First-principles data

## cubic Cs₂NaIrF₆ (Fm3̄m, No. 225)
HSE06 results
V/N: 17.2 Å³/atom